DFT results

- bromellite (beryllium oxide), zinc at the beryllium position (Zn(Be)), charge state -2, free-carrier scattering neglected, defect concentration 1 × 10²⁰ cm⁻³: PBEsol (partly with r2SCAN force constants) + T-matrix and Boltzmann transport (remark: the same calculation in r2SCAN missed its lab check on dopants that give free carriers) mean phonon-defect scattering rate at 3 THz (mass perturbation only) 3.5 ns⁻¹, mean phonon-defect scattering rate at 4 THz (mass perturbation only) 20 ns⁻¹, mean phonon-defect scattering rate at 6 THz (mass perturbation only) 340 ns⁻¹, mean phonon-defect scattering rate at 8 THz (mass perturbation only) 100 ns⁻¹, mean phonon-defect scattering rate at 12 THz (mass perturbation only) 57 ns⁻¹, mean phonon-defect scattering rate at 16 THz (mass perturbation only) 75 ns⁻¹
- amorphous SiO2 with 4.1 OH per nm², reaction O-H* + CoCp2 → O-Co(C5H5)* + CpH (CoCp2 = bis(cyclopentadienyl)cobalt), 1.45 nm² cell, gas at 10 Pa: transition-state theory on HSE06-D3(BJ)//r2SCAN+rVV10 (remark: r2SCAN+rVV10 missed its lab check on sticking probabilities; a spin crossing wasn't calculated; one patch of a glass that a learned potential made; other bonds change too; the slab has a lower form) Arrhenius activation energy of the reaction from the adsorbed state at 250 °C 1.00 eV, log10 of the surface reaction rate constant relative to the adsorbed state, k in s⁻¹, T = 250 °C 2.4, log10 of the reverse rate constant in s⁻¹ at 250 °C 7.1, decadic logarithm of the reaction probability per incident molecule at 250 °C -6.4
- CH3NCH2 adsorbed on the Al/Ni-terminated NiAl(110) surface: rev-vdW-DF2 (remark: this method missed its lab check on binding energies) harmonic ΔG_ads at 200 °C, 10 Pa 0.22 eV, harmonic ΔG_ads at 300 °C, 10 Pa 0.49 eV, harmonic ΔG_ads at 400 °C, 10 Pa 0.76 eV
- substrate-free Hf0.5Zr0.5O2 film with a thickness of 4 cation layers, cut parallel to the (100) plane of the polar Pca21 crystal, polar axis: c, cation order: alternating Hf/Zr planes, in-plane lattice: relaxed, areas: as cut, adsorbates: none, face labels: by as-cut polarization: r2SCAN+rVV10 (remark: not checked against measurements; the film left that phase as it relaxed, and what it became depends on the search; the k-mesh can miss a band edge) ionization energy at the positive polar face 8.47 eV, ionization potential (IP) of the negative polar face 8.47 eV, electron affinity (positive polarization face) 3.88 eV, EA (negative polar face) 3.88 eV, theoretical E_g (counting any surface states) 4.59 eV